DFT results

Q: What does GGA-PBEsol give for the band of the rock of CH3 bonded to C (mixed with the C-C stretch of CH2 bonded to C and Si; C-C stretch of CH3 bonded to C; the higher in wavenumber of 2 such; one mode per cell) at the reacting site after the step Si-H* + Si(nPr)(OMe)3 → Si-Si(nPr)(OMe)2* + MeOH on H-terminated Si(100)-(2×1) (one H per dimer atom) (supercell cross-section 1.2 nm²) (remark: not checked against measurements; the product may have lower forms)?
A: The IR band intensity per simulation cell (electric field along the surface normal) is 1.5 km/mol.

Task: estimate the r²SCAN+rVV10 result for the band of the scissor of CH2 bonded to C and N (mixed with the antisymmetric deformation of CH3 bonded to N; antisymmetric deformation of CH3 bonded to C; the lower in wavenumber of 2 such; one mode per cell) at the reacting site after the step Hf(NEtMe)4 → Hf(NEtMe)3* + NEtMe* on bare α-quartz SiO2(0001), closed by siloxane bridges (1.4 nm² cell) (remark: not checked against measurements; the product may have lower forms).
Answer: IR band intensity per simulation cell (electric field along the surface normal) 0.2 km/mol